DFT results

1. CaNi$_2$Si$_2$N in No. 139: HSE06 min. optical phonon freq. at Γ (imag. as negative) 147.2 cm^-1